Calculations on Sc on Si's site in MoSi2 [I4/mmm] with optB86b-vdW on r2SCAN geometries (remark: not checked against measurements; may not be converged with the cell's size) yield a heat of solution of scandium (references: bulk Sc and bulk Si) of 0.94 eV.
Calculations on the etch step (*Ge)2(*GeH)Ge(OH) + HCl(g) → (*Ge)2(*GeH)GeCl + H2O(g) (HCl replacing OH) on Ge(100)-(2×1), with one OH and one H on each dimer, and every OH on the same side of the row (at the Ge that starts bonded to O at 1.80, Ge at 2.44, Ge at 2.45 and Ge at 2.52 Å, whose 1.80 Å bond breaks, 1.28 nm² cell) with rev-vdW-DF2//r2SCAN+rVV10 (remark: r2SCAN+rVV10 missed its lab check on barriers; a higher saddle may lie on the way; a proton is already shared or passed in the adsorbed state; the saddle covers only a later part of the step) yield a barrier height ΔE‡ above the adsorbed pre-reaction complex of 0.13 eV.
With HSE06 on r2SCAN geometries, we obtain for an O atom (bonded to 3 In; 2.96 Å from the defect) at an O vacancy holding one H (charge +1; as H on metal; the missing O was bonded to 2 In and 2 Zn; nearest metals Zn at 1.7 Å, Zn at 1.8 Å, In at 2.5 Å, In at 2.7 Å and Zn at 3.6 Å) in a-In–Ga–Zn–O with cation ratio In:Ga:Zn = 3:1:1 (remark: such values missed their lab check; a learned potential made the glass) a C_Q(¹⁷O) of 5.56 MHz.
With rev-vdW-DF2, we obtain for the band of the O-H stretch of OH bonded to Al (one mode per cell) at the reacting site after the step O-H* + MoO2Cl2 → O-MoO2Cl* + HCl on saturated AlN(10-10) with one Al–OH bond per topmost Al and one N–H bond per topmost N (computational cell 0.9 nm² in area) (remark: the product may have lower forms) a harmonic frequency of 3699 cm⁻¹.
Calculations on the reaction (Cp)* → cyclo[CCHCHCHCH]* + H* on Ir(111) precovered with 3.9 N per nm² (1.03 nm² cell) with harmonic transition-state theory on rev-vdW-DF2 (remark: this method missed its lab check on clean surfaces' barriers) yield a decadic logarithm of the forward rate coefficient in s⁻¹ at 200 °C of 2.6, a decadic logarithm of the forward rate coefficient in s⁻¹ at 300 °C of 4.6, a decadic logarithm of the forward rate coefficient in s⁻¹ at 400 °C of 6.1 and a log10 of the reverse rate constant in s⁻¹ at 300 °C, per site at unit coverages of 8.4.
With rev-vdW-DF2, we obtain for the band of the skeletal bend at C bonded to two C and N (mixed with the skeletal bend at CH bonded to two C; skeletal bend at Hf bonded to N and six O; the 3rd highest in wavenumber of 3 such; one mode per cell) at the reacting site after the step OH* + aniline → NHPh* + H2O on (-111) facet of monoclinic HfO2 hydroxylated to 2.3 terminal and 2.3 bridging OH sites per nm² (computational cell 1.3 nm² in area) (remark: not checked against measurements; the product may have lower forms) an IR band intensity per simulation cell (electric field along the surface normal) of 0.6 km/mol.
Calculations on one N2 molecule in silicon-rich hydrogenated amorphous silicon nitride (SiN:H) with 13% H (modelled as Si52N56H16) with r2SCAN+rVV10 (remark: not checked against measurements; the glass is a bond-switching model; for the intact gas, which may also react with the glass; may be too low, as a cell with no path isn't counted; in some cells the gas reacts beyond the saddle, or the gas is partly an ion, which semilocal DFT favours) yield an overall permeation barrier along the optimal minimum-energy path (MEP) through the glass, referenced to the isolated gas species (3-cell median) of 4.28 eV, an E_perm incl. ZPE (top of easiest path through the glass vs. free gas, median of 3 cells) of 4.35 eV, a median diffusion activation energy E_D (3 cells, maximum along the most favourable pathway through the glass, measured from the most stable site) of 4.44 eV and a ZPE-corrected diffusion barrier (highest point on the lowest-barrier path through the glass, relative to the most stable site, median of 3 cells) of 4.48 eV.
With DFT (PBEsol), we obtain for monoclinic (P21/c) ZrO2 with Tb on 6.25% of the cation sites and compensating vacancies on 1.56% of the O sites (stress-free, one quasi-random Zr30Tb2O63 cell) (remark: not checked against measurements) a relative energy with respect to the ferroelectric Pca2_1 phase of -42.1 meV per formula unit.
With harmonic transition-state theory on optB88-vdW//rev-vdW-DF2, we obtain for MoCl5* → MoCl4* + Cl* on Mo(321) precovered with 5.4 Si/nm² (slab area 1.11 × 10⁻¹⁴ cm² per cell) (remark: the same calculation in rev-vdW-DF2 missed its lab check on clean surfaces' barriers; may be too fast, as any rise to the separated fragments isn't counted) a log10 of the reactive sticking coefficient at 300 °C of 0.0.
Calculations on the gas-phase dissociative ionization e⁻ + Mo(CO)5(SMe2) → Mo(CO)5⁺ + Me2S + 2 e⁻ with ωB97M-V//ωB97X-D3(BJ) (remark: not checked against measurements; far from the other functionals) yield a thermochemical onset at 0 K of 9.18 eV.
Calculations on GaAlAs2 (P-4m2) with Cd on 12.5% of the Al sites (1.4×10²¹ cm⁻³) (ordered alloy, periodic array of neutral dopants, at the undoped r2SCAN lattice, no spin-orbit coupling) with DFT (r2SCAN) (remark: not checked against measurements; the mass is rough, as the band is strongly mixed) yield a Fermi velocity relative to that of the undoped band, corrected for supercell zone folding of 0.95.
Calculations on a near-interface Si vacancy with added H in an amorphous SiO2/amorphous InGaZnO4 stack (z = 1.8 Å into amorphous SiO2, with z = 0 at interface 1) with HISS (remark: one site in one model; includes a wider rearrangement of the stack; a broken-symmetry spin state; not checked against measurements) yield a binding energy with respect to atomic H (positive = exothermic binding), q = +2 → +2 of 4.20 eV.